Computed values

Within r2SCAN + SOC, Nb$_{6}$FeGa$_{2}$ (space group P$\bar{6}$2m) is found to have a local orbital moment on Fe for spin quantisation along the c axis of 0.028 μ_B. Within r2SCAN + SOC, WMn$_{3}$Pt$_{12}$ (space group P4/mmm) is found to have a m$_{orb}$(W) for M ∥ a of -0.004 μ_B. Li$_{4}$AgCrCl$_{8}$ (space group Cmmm) was studied in r2SCAN + SOC, where its local orbital moment on Cr for spin quantisation along the c axis equals -0.015 μ_B. Within r2SCAN + SOC, RbCuMnSe$_{2}$ (space group I$\bar{4}$m2) is found to have a local orbital moment on Mn for spin quantisation along the c axis of 0.017 μ_B and a Mn orbital moment for magnetization along [1 $\bar{1}$ 0] of 0.016 μ_B.